DFT results

Within RPBE//r²SCAN+rVV10, the etch step (*Si)SiF3 + HCl(g) → *SiH + SiClF3(g) (HCl breaking the last Si-Si back bond; once the site has reacted with 2 HF) on mono-H-terminated Si(100)-(2×1) (one H bonded to each dimer atom) (1.18 nm² cell) (remark: not checked against measurements; other bonds change too) is found to have a reaction energy from the separated reactants to the adsorbed products, before desorption of -0.22 eV.
Within optB88-vdW//rev-vdW-DF2, SiCl2SiCl3* → SiCl3* + SiCl2* on hex. MoSi2(10-11) (Si-term.) (remark: not checked against measurements) is found to have a reaction energy E_rxn, non-interacting separate adsorbates of -0.75 eV.
Within optB88-vdW//r²SCAN+rVV10, the reaction O-H* + HfCl4 → O-HfCl3* + HCl on a-MoO3 with 4.1 OH/nm² (Mo native oxide model) (1.46 nm² cell) (remark: not checked against measurements; one patch of a glass that a learned potential made) is found to have a ΔE, separated reactants → adsorbed products of -0.80 eV, a reaction energy to the fully separated products, referenced to the separated reactants of -0.20 eV and a by-product desorption energy of 0.60 eV.
Within HSE06-D3(BJ)//r²SCAN+rVV10, the reaction P (second layer) + Si (top layer) → P (top layer) + Si (second layer) (direct exchange between the top two layers; the two bonded atoms swap places directly, with no adatom or vacancy to help) on clean Si(001)-2×1 (2.36 nm² cell) (remark: not checked against measurements; a bare dimer is flat rather than buckled in some state; a structure isn't fully relaxed; its electronic state is in doubt) is found to have a reaction energy of -0.60 eV.
The reaction MoO2Br2 → MoO2Br* + Br* on clean Co(0001) surface (0.84 nm² cell) was studied in RPBE//r²SCAN+rVV10 (remark: not checked against measurements), where its E(adsorbed products) − E(separated reactants), with the surface annealed equals -1.09 eV.
Within RPBE//rev-vdW-DF2, the reaction Sc(cyclo[CCHCHCHCH])* → Sc* + cyclo[CCHCHCHCH]* on Al/Sc-terminated Al3Sc(111) precovered with 10.3 N per nm² (1.16 nm² cell) (remark: this method puts whole depositions too far uphill; the surface itself rearranges; the layer rearranges into a higher form than its reference, and a lower one may exist; may include a further rebuilding of the surface) is found to have a reaction energy E_rxn, non-interacting separate adsorbates of 0.50 eV.
the reaction CH2CH* → CH2* + CH* on Ni-terminated δ-Ni2Si(100) (axes b < a < c) was studied in rev-vdW-DF2 (remark: not checked against measurements), where its reaction energy E_rxn, non-interacting separate adsorbates equals 0.80 eV.
Within r²SCAN+rVV10//rev-vdW-DF2, the reaction Ti(CH3CH(CH3)O)2* → Ti(CH3CH(CH3)O)(CH3C(CH3)O)* + H* on Al-terminated γ-TiAl(110) (remark: this method puts whole depositions too far uphill; the energy of spin polarization is rev-vdW-DF2's; the slab's lower magnetic state isn't used) is found to have a reaction energy E_rxn, non-interacting separate adsorbates of 0.23 eV.
The reaction Si-O + NH3 → Si-NH2 + H-O of one molecule with one Si-O bond in organosilicate glass (SiCOH) with two methyl groups to three Si (modelled as Si27C18O45H54) (at one 1.63 Å bond picked for a low transition state, with the attacked Si bonded to 4 O, and the leaving O to 2 Si at an angle of 126° to the bond) was studied in r²SCAN+rVV10 (remark: this method missed its lab check on reaction energies; the glass is a bond-switching model), where its reaction energy relative to the gas-phase molecule and the pristine glass (negative = exothermic) equals 0.06 eV.
Within RPBE//rev-vdW-DF2, the splitting of cyclo[CH2CH2CH2CH2CH] into cyclo[CH2CH2CH2CHCH] and atomic hydrogen on silicon-terminated IrSi(011) (all species adsorbed, axes b < a < c) (remark: not checked against measurements) is found to have a reaction energy E_rxn, non-interacting separate adsorbates of 0.42 eV.
Within r²SCAN+rVV10//rev-vdW-DF2, RhCl(CO)2(a) + AlH3(a) → AlH3Cl(a) + Rh(CO)2(a) on a Rh(111) surface (remark: this method puts whole depositions too far uphill; the slab's lower magnetic state isn't used) is found to have a reaction energy E_rxn, non-interacting separate adsorbates of -0.93 eV.
The etch step *Nb + *Br → NbBr(g) (the Nb is an adatom, and takes Br from the terrace) on Nb(110) with 0.8×10¹⁴ Br/cm² on its terrace (1.23 nm² cell) was studied in rev-vdW-DF2//r²SCAN+rVV10 (remark: not checked against measurements; its electronic state is in doubt), where its energy change of the surface reaction up to the adsorbed products, without desorption equals 0.15 eV.
Within optB88-vdW//r²SCAN+rVV10, the reaction OH* + Hhfac → hfac* + H2O (Hhfac = hexafluoroacetylacetone (enol)) on amorphous HfO2 with 6.7 OH per nm² (1.19 nm² cell) (remark: not checked against measurements; one patch of a glass that a learned potential made; other bonds change too) is found to have a ΔE, separated reactants → adsorbed products of -2.11 eV, a reaction energy to the fully separated products, referenced to the separated reactants of -0.29 eV and a by-product desorption energy of 1.82 eV.
Al(CH3)3(a) + MoO2Cl2(a) → Al(CH3)3Cl(a) + MoO2Cl(a) on a Mo(321) surface was studied in RPBE//rev-vdW-DF2 (remark: this method puts whole depositions too far uphill), where its reaction energy E_rxn, non-interacting separate adsorbates equals 0.79 eV.
the reaction Mo((CH3)3CN)2(N(CH3)2)(NH3)* → Mo((CH3)3CN)2(NH3)* + N(CH3)2* on Mo/N-terminated β-Mo2N(001) was studied in r²SCAN+rVV10//rev-vdW-DF2 (remark: this method puts whole depositions too far uphill; the program warned about an electronic state), where its reaction energy E_rxn, non-interacting separate adsorbates equals 0.05 eV.
CC(CF3)O* dissociation into CF3CO* and C* on Ir(211) was studied in rev-vdW-DF2 (remark: not checked against measurements), where its reaction energy E_rxn, non-interacting separate adsorbates equals -0.24 eV.
Within r²SCAN+rVV10//rev-vdW-DF2, the reaction Al(N(CH3)2)(acac)* → Al(acac)* + N(CH3)2* on Al-terminated RuAl(100) (acac: acetylacetonate) (remark: this method puts whole depositions too far uphill) is found to have a reaction energy E_rxn, non-interacting separate adsorbates of 1.41 eV.
Within HSE06-D3(BJ)//r²SCAN+rVV10, the reaction O-Hf(NEtMe)3* + AcOH → O-Hf(NEtMe)2(OAc)* + HNEtMe (co-reactant's ligand exchange; following O-H* + Hf(NEtMe)4 → O-Hf(NEtMe)3* + HNEtMe; the grafted Hf is bonded to one O and one OH of the surface) on α-cristobalite SiO2(101) with 4.9 single silanols per nm² (1.63 nm² cell) (remark: not checked against measurements; other bonds change too) is found to have a reaction energy with both reactants and products at infinite separation of -1.81 eV and a reaction energy from separated reactants to adsorbed products, before desorption of -1.59 eV.
the reaction Al(CH3CH(CH2)CH3)2(Cp)* → Al(CH3CH(CH2)CH3)(Cp)* + CH3CH(CH2)CH3* on Al-terminated θ-CuAl2(001) was studied in RPBE//rev-vdW-DF2 (remark: this method puts whole depositions too far uphill; a bond is so stretched that an adsorbate may be little more than its pieces), where its reaction energy E_rxn, non-interacting separate adsorbates equals -0.55 eV.
The reaction Mo(PhEt)2 → C16H19Mo* + H* (by C-H scission; Mo(PhEt)2 = bis(ethylbenzene)molybdenum) at a full inhibitor layer of butylphosphonic acid (bound by BuPO3H2 → PC4H10O3* + ½ H2; 5.4 per nm²), less one molecule per cell, on clean W(110) surface (1.48 nm² cell) was studied in optB88-vdW//r²SCAN+rVV10 (remark: not checked against measurements; the reference layer relaxed to a lower form), where its ΔE, separated reactants → adsorbed products equals 1.24 eV.
Within rev-vdW-DF2, the decomposition of surface-bound CH2C(CH2)NH to surface-bound CH2C(CH2)N and hydrogen adatom on Cu(111) (remark: not checked against measurements) is found to have a reaction energy E_rxn, non-interacting separate adsorbates of 0.67 eV.
The reaction Si-O + H2 → Si-H + H-O of one molecule with one Si-O bond in non-crystalline silicon oxycarbide containing 9 atom % C but no H (simulation cell Si42C10O64) (at one 1.68 Å bond picked for a low product, with the attacked Si bonded to 3 O and 1 C, and the leaving O to 2 Si at an angle of 125° to the bond) was studied in rev-vdW-DF2 on r²SCAN+rVV10 geometries (remark: the same calculation in r2SCAN+rVV10 missed its lab check on reaction energies; the glass is a bond-switching model), where its reaction energy relative to the gas-phase molecule and the pristine glass (negative = exothermic) equals -0.16 eV.
Within rev-vdW-DF2//r²SCAN+rVV10, the reaction As (second layer) + Si (top layer) → As (top layer) + Si (second layer) (direct exchange between the top two layers; the two bonded atoms swap places directly, with no adatom or vacancy to help) on clean Si(001)-2×1, strained by +3.0% in its plane (2.51 nm² cell) (remark: not checked against measurements; a bare dimer is flat rather than buckled in some state; a structure isn't fully relaxed; its electronic state is in doubt; on this stretched face a flat dimer may be lower) is found to have a reaction energy of -0.51 eV.
the reaction Ni(acac)2* + H* → Ni(acac)* + Hacac* on Si-terminated NiSi2(111) (Hacac: acetylacetone (enol), acac: acetylacetonate) was studied in rev-vdW-DF2 (remark: this method puts whole depositions too far uphill), where its reaction energy E_rxn, non-interacting separate adsorbates equals -1.50 eV.
Within rev-vdW-DF2 on r²SCAN+rVV10 geometries, the reaction B-N + NH3 → B-NH2 + H-N of one molecule with one B-N bond in amorphous SiBCN with 8 at.% H (Si28B24N54C8H10 model) (at one 1.45 Å bond picked as typical, with the attacked B bonded to 2 N and 1 C, and the leaving N to 1 B and 2 Si at angles of 104° and 116° to the bond) (remark: the same calculation in r2SCAN+rVV10 missed its lab check on reaction energies; the glass is a bond-switching model; other bonds change too; this glass's gap and easiest reactions may be those of defects; the attacked bond doesn't fully break) is found to have a reaction energy relative to the gas-phase molecule and the pristine glass (negative = exothermic) of 0.11 eV.
the reaction CH3CH(CH3)NCHCNC(CH3)CH3* + O* → CH3CH(CH3)NCHCNC(CH2)CH3* + OH* on Ni(111) was studied in r²SCAN+rVV10//rev-vdW-DF2 (remark: not checked against measurements; its magnetic state may differ from rev-vdW-DF2's), where its reaction energy E_rxn, non-interacting separate adsorbates equals 0.03 eV.
Within optB88-vdW//r²SCAN+rVV10, the reaction HfCl4 → HfCl3* + Cl* at a full inhibitor layer of acetylacetone (enol) (bound by Hacac → C5H7O2* + H*; 2.6 per nm²), less one molecule per cell, on pristine C54-TiSi2(001) (1.57 nm² cell) (remark: not checked against measurements; the slab has a lower form) is found to have a ΔE, separated reactants → adsorbed products of -2.69 eV.
The reaction Si-N + H2O → Si-OH + H-N of one molecule with one Si-N bond in amorphous SiCN:H dielectric whose H atomic fraction is 39% (represented by Si36N22C28H54) (mean over 3 typical bonds) was studied in PBE0-D3(BJ) on r²SCAN+rVV10 geometries (remark: the same calculation in r2SCAN+rVV10 missed its lab check on reaction energies; the glass is a bond-switching model; at some sites the attacked bond doesn't fully break), where its reaction energy relative to the gas-phase molecule and the pristine glass (negative = exothermic) equals 0.66 eV.
The reaction Si-CH3 + H2O → Si-OH + CH4 of one molecule with one Si-CH3 bond in OSG network (SiCOH) of composition Si30C10O55H30 with a third as many CH3 groups as silicon atoms (at one 1.83 Å bond picked as typical, with the attacked Si bonded to O at 1.61, O at 1.63, O at 1.65 and C at 1.83 Å, and the leaving C to 3 H and 1 Si at angles of 110°, 111° and 112° to the bond) was studied in rev-vdW-DF2 on r²SCAN+rVV10 geometries (remark: the same calculation in r2SCAN+rVV10 missed its lab check on reaction energies; the glass is a bond-switching model), where its final-state energy relative to the free reactant molecule and pristine glass (by-product in the gas phase, negative if exoergic) equals -1.00 eV.
C-Si bond scission in adsorbed SiC to give C* + Si* on Al/Rh-terminated RhAl(110) was studied in RPBE//rev-vdW-DF2 (remark: not checked against measurements), where its reaction energy E_rxn, non-interacting separate adsorbates equals 0.51 eV.
The reaction SiMe2Cl2 → C2H5Cl2Si* + H* (by C-H scission; SiMe2Cl2 = dichlorodimethylsilane) on bare Ru(0001) (1.01 nm² cell) was studied in RPBE//r²SCAN+rVV10 (remark: not checked against measurements), where its E(adsorbed products) − E(separated reactants), with the surface annealed equals 0.49 eV.
Within HSE06-D3(BJ)//r²SCAN+rVV10, the reaction O-H* + WCl5 → O-WCl4* + HCl at a full inhibitor layer of acetic acid (bound by AcOH + OH* → C2H3O2* + H2O; 5.4 per nm²) on non-crystalline Al2O3 with 7.2 surface OH groups per square nanometer (1.11 nm² cell) (remark: not checked against measurements; a surface atom is drawn up, over an unknown barrier; one patch of a glass that a learned potential made; other bonds change too; the reference layer relaxed to a lower form; the slab has a lower form) is found to have a reaction energy to the fully separated products, referenced to the separated reactants of 0.66 eV.